DFT results

We ran DFT (r2SCAN) on orthorhombic La4CoSnSb in No. 63 and found that its E_f is -0.77 eV per atom.

We ran r²SCAN+rVV10 on monoclinic SiCH2Cl3 in No. 14 and found that its E_above_hull is 8 meV per atom, its E_coh per atom is 3.93 eV per atom and its mass per unit volume is 1.88 g cm⁻³.